Formula  Case  Functional  Remark  Result
interstitial H atom close to the interface of amorphous SiO2 with single-layer MoS2  0.4 Å deep on the ML MoS2 side of interface 2, +1 charge state bonded to 1 O, -1 charge state bonded to 1 S  HSE06+D3(BJ)  one site in one model; a metastable level; this method missed its lab check  Et − EV (0/-1, ML MoS2) 1.86 eV; E_CBM(monolayer MoS2) − ε(0/-1) 0.26 eV; thermodynamic transition level ε(0/-1) relative to the valence band maximum of amorphous SiO2 4.63 eV; thermodynamic transition level (0/-1), energy below the conduction band minimum of amorphous SiO2 2.84 eV
NH-decorated S vacancy near the interface of amorphous HfO2 on a MoS2 monolayer  1.5 Å from interface 1 in monolayer MoS2  r2SCAN+rVV10  one site in one model; the passivant doesn't stay bonded at the defect; includes a wider rearrangement of the stack; the same calculation in HSE06 missed its lab check  Et − EV (+2/+1, ML MoS2) 0.09 eV; Et − EV (+1/0, ML MoS2) 0.43 eV
O vacancy near the interface of a-Al2O3 on ML MoS2  4.8 Å from interface 2 in a-Al2O3, coordinated by 3 Al  TASK  one site in one model; one charge is only metastable; the same calculation in HSE06 missed its lab check  Et − EV (+1/0, ML MoS2) 3.06 eV